Calculated properties

crystal; space group; case; method; result
V₂WO₈; Cm, no. 8; -; DD-r²SCANH with spin-orbit coupling; difference between the lowest direct and fundamental band gaps (E_dir − E_g) in DD-r2SCANH 0.35 eV
LiBe; Fd3̄m, no. 227; -; DFT-r2SCAN; formation energy from the elements 0.24 eV per atom
Li₂HgSnSe₄; I4̄, no. 82; temperature: 300; Boltzmann equation in PET-MAD, on a structure that the potential relaxed and DFT didn't; "coherence (tunnelling) conductivity normalised to total κ_L at 300 K (BTE, MLIP force constants) 3.19 %; four-phonon scattering rate normalized to the total rate for heat-carrying phonons at 300 K (BTE with MLP force constants) 21.1 %; phonon mean free path at 50% cumulative lattice thermal conductivity at 300 K (BTE, machine-learning potential) 121.1 nm; aa component of the lattice thermal conductivity tensor at 300 K (phonon Boltzmann equation, ML interatomic potential) 1.76 W/mK; BTE-calculated LTC along the b axis at 300 K using a machine-learning force field (MLFF) 1.76 W/mK; κ_ph ∥ c (300 K, BTE, ML potential) 1.57 W/mK"
FeCo₂; P3̄m1, no. 164; -; DFT-r2SCAN; "density 8.63 g/cc; ΔE vs. competing phases 166 meV per atom; cohesion energy 4.67 eV per atom; N(E_F) 0.69 per eV per atom"
GeSiBr; P6₃/mmc, no. 194; start: r²SCAN; G0W0 from r²SCAN; "minimum direct G0W0 band gap (r2SCAN starting point) 1.78 eV; ΔE_g (direct minus fundamental, G0W0 from r²SCAN) 0.00 eV"
ordered Sn₀.₅Ge₀.₅Se₀.₁₂₅S₀.₈₇₅; P2₁, no. 4; -; rev-vdW-DF2; mean atomic volume 23.1 Å³ per atom
potassium pentavanadate (K₃V₅O₁₄); P1̄, no. 2; temperature: 300; Boltzmann equation in r²SCAN+rVV10; "average lattice thermal conductivity at 300 K (r2SCAN+rVV10) 0.75 W/mK; lattice thermal conductivity along the least conductive direction at 300 K (BTE, r2SCAN) 0.60 W/mK; max-to-min anisotropy ratio of the phonon thermal conductivity at 300 K from r²SCAN BTE calculations 1.44; r2SCAN Boltzmann-equation mean phonon linewidth relative to frequency at 300 K 4.19 %; relative coherence contribution to the lattice thermal conductivity at 300 K (BTE, r2SCAN) 34.20 %"
Ta₅Fe₆GeSb₄; P1, no. 1; -; r²SCAN+DMFT at 600 K with a fixed double counting, paramagnetic, with an assumed rate for phonons; DMFT resistivity at 600 K 2822 micro-ohm cm
WBSe₃; R3m, no. 160; -; DFT-r2SCAN; high-frequency dielectric constant ε_∞ (r2SCAN) 9.84
BeScAlO4; Pnma; no spin; r²SCAN+U; density 3.66 g/cc
CaYFeO₄; Cmc2₁, no. 36; -; r²SCAN+U; "maximum atomic magnetic moment μ_max 3.87 Bohr magnetons; saturation magnetisation μ_0M_s 0.00 T; energy of the lowest non-ferromagnetic order relative to the ferromagnetic state -205 meV per magnetic atom"
HfMnB₄; Cmmm, no. 65; -; DFT-r2SCAN; "maximum atomic magnetic moment μ_max 1.74 Bohr magnetons; saturation magnetisation μ_0M_s 0.00 T; modulus of the electron spin polarization P(E_F) 0.00 %; energy of the lowest non-ferromagnetic order relative to the ferromagnetic state -29 meV per magnetic atom"
MnMo₂O₄; Fd3̄m, no. 227; -; r²SCAN+U; "modulus of rigidity (G) 38 GPa; tensile modulus 105 GPa"
InSb₃O₆; Pbca, no. 61; -; r²SCAN+rVV10 with the gap of HSE06, with independent particles; "optical constant k of the film at 193 nm 1.13; film refractive index at 193 nm 2.24"
RaSrCu4O8; Cmmm; -; DFT-HSE06; mean atomic volume 15.4 Å³ per atom
ordered Cd₀.₅Zn₀.₅WN₂; P3̄m1, no. 164; -; r²SCAN+rVV10; "density 11.93 g/cc; cohesion energy 5.24 eV per atom; N(E_F) 0.057 per eV per atom"